LaAu10Ag2 (space group P-1), Cd substituting for Au (site 5 of 6), 1 in 20 / PBEsol / energy of substitution: -0.34 eV